Formula, Symmetry, Functional, V/N [Å^3/atom]
LaAuGa, P6₃/mmc, r2SCAN+D3(BJ)-ATM, 23.5